Simulation summary

| crystal | space group | case | method | remark | result |
|---|---|---|---|---|---|
| C (carbon) | Fd-3m, No. 227 | complex of B on a lattice site and Ge on a lattice site, charge 0, spin 1/2, about C3v symmetry, nucleus: C with 4 C at 1.53 to 1.54 Å, 3.69 Å from the atom with the most spin, mean of 3 alike | DD-PBE0 on HSE06 geometries | - | isotropic ¹³C hyperfine coupling constant 8.11 MHz; dipolar ¹³C hyperfine coupling constant T (A∥ = a_iso + 2T) 1.87 MHz; N↑ − N↓ in the atom's Voronoi cell 0.013 electrons |
| 3C-SiC | F-43m | Al on Si's site next to B on C's site, 3C polytype, charge -1, spin 1/2, about C3v symmetry, nucleus: C with 4 Si at 1.88 to 1.89 Å, 6.31 Å from the atom with the most spin, mean of 3 alike | r2SCAN on HSE06 geometries | in a test radical the isotropic part was over 25% off the all-electron value | isotropic ¹³C hyperfine coupling constant 3.64 MHz; dipolar ¹³C hyperfine coupling constant T (A∥ = a_iso + 2T) 0.94 MHz |